Computed values

Formula & Space group & Theory & Result \\
\hline
SnRh$_3$Sr$_2$ & R$\bar{3}$m, #166 & DFT (r2SCAN) & Rh 4d PDOS per atom integrated over occupied states 8.7; occupied Rh 4d band center relative to the Fermi level -1.82 eV; Sn 5s PDOS per atom integrated over occupied states 1.4; occupied Sn 5s band center relative to the Fermi level -8.06 eV; Sn 5p PDOS per atom integrated over occupied states 3.0; occupied Sn 5p band center relative to the Fermi level -3.01 eV \\
VCo & Pm-3m & DFT (r2SCAN) & V 3d PDOS per atom integrated over occupied states 4.0; occupied V 3d band center relative to the Fermi level -2.10 eV; Co 3d PDOS per atom integrated over occupied states 7.7; occupied Co 3d band center relative to the Fermi level -2.71 eV \\
Bi$_3$Pd$_3$Sr & P6$_3$/m, #176 & r2SCAN+rVV10 & Pd 4d PDOS per atom integrated over occupied states 9.4; occupied Pd 4d band center relative to the Fermi level -2.97 eV; Bi 6s PDOS per atom integrated over occupied states 1.8; occupied Bi 6s band center relative to the Fermi level -10.90 eV; Bi 6p PDOS per atom integrated over occupied states 3.3; occupied Bi 6p band center relative to the Fermi level -2.90 eV \\
NpTl$_2$F$_6$ & Cmcm, #63 & r2SCAN+U & Tl 6s PDOS per atom integrated over occupied states 1.8; mean energy of the filled thallium 6s states measured from the valence band edge -2.63 eV; Tl 6p PDOS per atom integrated over occupied states 0.4; mean energy of the filled thallium 6p states measured from the valence band edge -3.90 eV; Np 6d PDOS per atom integrated over occupied states 1.2; mean energy of the filled neptunium 6d states measured from the valence band edge -4.67 eV \\
SrRuIr2Ga4 & R-3m & DFT (r2SCAN) & Ga 4p PDOS per atom integrated over occupied states 2.2; occupied Ga 4p band center relative to the Fermi level -3.51 eV \\
La2MnN3 & Immm & DFT (r2SCAN) & N 2p PDOS per atom integrated over occupied states 4.0; mean energy of the filled nitrogen 2p states measured from the valence band edge -2.06 eV \\
CeRuSi3 & I4mm & DFT (r2SCAN) & Si 3p PDOS per atom integrated over occupied states 2.6; occupied Si 3p band center relative to the Fermi level -3.64 eV \\
AgMgCe & P$\bar{6}$2m, #189 & DFT (r2SCAN) & Ce 5d PDOS per atom integrated over occupied states 2.4; occupied Ce 5d band center relative to the Fermi level -1.55 eV; Ce 4f PDOS per atom integrated over occupied states 1.2; occupied Ce 4f band center relative to the Fermi level -0.43 eV; Ag 4d PDOS per atom integrated over occupied states 9.8; occupied Ag 4d band center relative to the Fermi level -5.32 eV \\
IrSnS & P2$_1$/c, #14 & DFT (r2SCAN) & Sn 5s PDOS per atom integrated over occupied states 1.5; mean energy of the filled tin 5s states measured from the valence band edge -7.64 eV; Sn 5p PDOS per atom integrated over occupied states 2.3; mean energy of the filled tin 5p states measured from the valence band edge -3.87 eV; Ir 5d PDOS per atom integrated over occupied states 8.0; mean energy of the filled iridium 5d states measured from the valence band edge -2.97 eV \\
In$_2$Ag$_2$Ca & C2/m, #12 & DFT (r2SCAN) & Ag 4d PDOS per atom integrated over occupied states 9.8; occupied Ag 4d band center relative to the Fermi level -5.24 eV; In 5s PDOS per atom integrated over occupied states 1.3; occupied In 5s band center relative to the Fermi level -5.61 eV; In 5p PDOS per atom integrated over occupied states 2.6; occupied In 5p band center relative to the Fermi level -2.51 eV \\
BaMoP$_2$O$_8$ & C2/m, #12 & r2SCAN+U & Ba 5p PDOS per atom integrated over occupied states 6.0; mean energy of the filled barium 5p states measured from the valence band edge -11.31 eV; Mo 4d PDOS per atom integrated over occupied states 3.7; mean energy of the filled molybdenum 4d states measured from the valence band edge -3.89 eV; P 3p PDOS per atom integrated over occupied states 1.0; mean energy of the filled phosphorus 3p states measured from the valence band edge -6.10 eV \\
AlGa$_{12}$Zn$_6$ & R$\bar{3}$, #148 & DFT (r2SCAN) & Zn 3d PDOS per atom integrated over occupied states 9.9; occupied Zn 3d band center relative to the Fermi level -7.89 eV; Ga 4s PDOS per atom integrated over occupied states 1.2; occupied Ga 4s band center relative to the Fermi level -6.17 eV; Ga 4p PDOS per atom integrated over occupied states 2.3; occupied Ga 4p band center relative to the Fermi level -3.98 eV \\
AuMnY$_2$C & P4/mmm, #123 & DFT (r2SCAN) & Y 4d PDOS per atom integrated over occupied states 2.1; occupied Y 4d band center relative to the Fermi level -2.45 eV; Mn 3d PDOS per atom integrated over occupied states 5.5; occupied Mn 3d band center relative to the Fermi level -2.88 eV; Au 5d PDOS per atom integrated over occupied states 9.6; occupied Au 5d band center relative to the Fermi level -4.76 eV \\
CdIr2S4 & Fd-3m & DFT (r2SCAN) & Cd 4d PDOS per atom integrated over occupied states 10; mean energy of the filled cadmium 4d states measured from the valence band edge -8.65 eV; Ir 5d PDOS per atom integrated over occupied states 7.6; mean energy of the filled iridium 5d states measured from the valence band edge -2.58 eV; S 3p PDOS per atom integrated over occupied states 4.6; mean energy of the filled sulfur 3p states measured from the valence band edge -4.02 eV \\
CoUGe & Pnma, #62 & DFT (r2SCAN) & Ge 4s PDOS per atom integrated over occupied states 1.2; occupied Ge 4s band center relative to the Fermi level -8.84 eV; Ge 4p PDOS per atom integrated over occupied states 2.8; occupied Ge 4p band center relative to the Fermi level -2.81 eV \\
CdY$_2$PbO$_6$ & R3, #146 & DFT (r2SCAN) & Pb 6s PDOS per atom integrated over occupied states 1.0; mean energy of the filled lead 6s states measured from the valence band edge -6.63 eV; Pb 6p PDOS per atom integrated over occupied states 0.9; mean energy of the filled lead 6p states measured from the valence band edge -2.89 eV; Y 4d PDOS per atom integrated over occupied states 1.2; mean energy of the filled yttrium 4d states measured from the valence band edge -2.20 eV \\
Ga$_3$PdNb$_2$ & P6$_3$/mmc, #194 & DFT (r2SCAN) & Nb 4d PDOS per atom integrated over occupied states 4.3; occupied Nb 4d band center relative to the Fermi level -1.91 eV; Pd 4d PDOS per atom integrated over occupied states 9.2; occupied Pd 4d band center relative to the Fermi level -4.05 eV; Ga 4s PDOS per atom integrated over occupied states 0.9; occupied Ga 4s band center relative to the Fermi level -7.67 eV \\
Pd$_{20}$Mn$_3$P$_6$ & Fm$\bar{3}$m, #225 & DFT (r2SCAN) & Mn 3d PDOS per atom integrated over occupied states 5.3; occupied Mn 3d band center relative to the Fermi level -3.69 eV; Pd 4d PDOS per atom integrated over occupied states 9.2; occupied Pd 4d band center relative to the Fermi level -3.42 eV; P 3p PDOS per atom integrated over occupied states 3.5; occupied P 3p band center relative to the Fermi level -5.73 eV \\
PbMgTeO6 & P-31c & DFT (r2SCAN) & Te 5p PDOS per atom integrated over occupied states 1.2; mean energy of the filled tellurium 5p states measured from the valence band edge -5.04 eV; O 2p PDOS per atom integrated over occupied states 5.0; mean energy of the filled oxygen 2p states measured from the valence band edge -2.22 eV \\
TbNd$_2$Tl$_3$Te$_6$ & C2/m, #12 & r2SCAN+rVV10 & Tl 6s PDOS per atom integrated over occupied states 1.9; mean energy of the filled thallium 6s states measured from the valence band edge -5.33 eV; Tl 6p PDOS per atom integrated over occupied states 1.0; Nd 5d PDOS per atom integrated over occupied states 1.9; Tb 5d PDOS per atom integrated over occupied states 1.9; Te 5s PDOS per atom integrated over occupied states 1.7 \\
Tc$_2$SrBa$_2$N$_6$ & C2/m, #12 & DFT (r2SCAN) & Ba 5p PDOS per atom integrated over occupied states 6.0; mean energy of the filled barium 5p states measured from the valence band edge -11.84 eV; Tc 4d PDOS per atom integrated over occupied states 4.9; mean energy of the filled technetium 4d states measured from the valence band edge -3.67 eV; N 2p PDOS per atom integrated over occupied states 4.2; mean energy of the filled nitrogen 2p states measured from the valence band edge -1.98 eV \\
CdNa$_6$O$_4$ & P4$_2$/nmc, #137 & DFT (r2SCAN) & Cd 4d PDOS per atom integrated over occupied states 10; mean energy of the filled cadmium 4d states measured from the valence band edge -6.26 eV; O 2p PDOS per atom integrated over occupied states 5.4; mean energy of the filled oxygen 2p states measured from the valence band edge -0.81 eV \\
Y$_6$CSe$_2$S$_3$ & C2/m, #12 & DFT (r2SCAN) & Y 4d PDOS per atom integrated over occupied states 2.1; C 2p PDOS per atom integrated over occupied states 3.4; occupied C 2p band center relative to the Fermi level -2.51 eV; Se 4p PDOS per atom integrated over occupied states 4.6; occupied Se 4p band center relative to the Fermi level -5.05 eV; S 3p PDOS per atom integrated over occupied states 4.7 \\
Hf6TiSb2 & P-62m & DFT (r2SCAN) & Hf 5d PDOS per atom integrated over occupied states 3.1; occupied Hf 5d band center relative to the Fermi level -2.01 eV; Ti 3d PDOS per atom integrated over occupied states 3.0; occupied Ti 3d band center relative to the Fermi level -1.62 eV; Sb 5s PDOS per atom integrated over occupied states 1.4; occupied Sb 5s band center relative to the Fermi level -10.74 eV \\
Al$_9$Ni$_3$Er & R32, #155 & DFT (r2SCAN) & Er 5d PDOS per atom integrated over occupied states 2.5; occupied Er 5d band center relative to the Fermi level -2.45 eV; Ni 3d PDOS per atom integrated over occupied states 8.9; occupied Ni 3d band center relative to the Fermi level -2.60 eV; Al 3p PDOS per atom integrated over occupied states 2.2; occupied Al 3p band center relative to the Fermi level -3.62 eV \\
La2NiRh & Amm2 & DFT (r2SCAN) & Rh 4d PDOS per atom integrated over occupied states 8.4; occupied Rh 4d band center relative to the Fermi level -2.43 eV \\
RbBeScTe3 & Cmcm & r2SCAN+rVV10 & Rb 4p PDOS per atom integrated over occupied states 6.0; mean energy of the filled rubidium 4p states measured from the valence band edge -11.56 eV; Sc 3d PDOS per atom integrated over occupied states 1.7; mean energy of the filled scandium 3d states measured from the valence band edge -2.39 eV; Te 5s PDOS per atom integrated over occupied states 1.7; mean energy of the filled tellurium 5s states measured from the valence band edge -10.84 eV \\
ScTi2Sn & Cmcm & DFT (r2SCAN) & Sc 3d PDOS per atom integrated over occupied states 1.8; occupied Sc 3d band center relative to the Fermi level -1.62 eV; Ti 3d PDOS per atom integrated over occupied states 2.9; occupied Ti 3d band center relative to the Fermi level -1.30 eV; Sn 5s PDOS per atom integrated over occupied states 1.4; occupied Sn 5s band center relative to the Fermi level -7.82 eV \\
ZnRuZr$_6$ & I4/mmm, #139 & DFT (r2SCAN) & Zr 4d PDOS per atom integrated over occupied states 3.1; occupied Zr 4d band center relative to the Fermi level -1.65 eV; Ru 4d PDOS per atom integrated over occupied states 7.4; occupied Ru 4d band center relative to the Fermi level -2.57 eV; Zn 3d PDOS per atom integrated over occupied states 9.9; occupied Zn 3d band center relative to the Fermi level -7.62 eV \\
cubic Mn-I boracite (Mn$_3$B$_7$O$_{13}$I) & - & r2SCAN+U & I 5p PDOS per atom integrated over occupied states 5.6; mean energy of the filled iodine 5p states measured from the valence band edge -2.06 eV \\
Sn$_2$Al$_3$IrLa$_3$ & P$\bar{6}$2m, #189 & DFT (r2SCAN) & La 5d PDOS per atom integrated over occupied states 2.2; occupied La 5d band center relative to the Fermi level -2.37 eV; La 4f PDOS per atom integrated over occupied states 0.2; occupied La 4f band center relative to the Fermi level -1.88 eV; Ir 5d PDOS per atom integrated over occupied states 7.9; occupied Ir 5d band center relative to the Fermi level -2.90 eV \\
CuGe$_2$SiAs$_4$ & Fmm2, #42 & DFT (r2SCAN) & Cu 3d PDOS per atom integrated over occupied states 9.7; occupied Cu 3d band center relative to the Fermi level -3.44 eV; Ge 4s PDOS per atom integrated over occupied states 1.5; occupied Ge 4s band center relative to the Fermi level -9.74 eV; Ge 4p PDOS per atom integrated over occupied states 2.4; Si 3p PDOS per atom integrated over occupied states 2.4 \\